{"compound": "GaAs(110) surface with every topmost Ga capped by one OH and every topmost As by one H", "system": "surface As atom (bonded to H and 3 Ga; 1.6 Å below the surface's top heavy atom; one of 6 alike)", "method": "r2SCAN+rVV10", "remark": "the surface is metastable, as it has a lower form", "d_As-H [angstrom]": 1.50, "min. As-Ga bond distance [angstrom]": 2.44, "longest As-Ga bond distance [angstrom]": 2.45}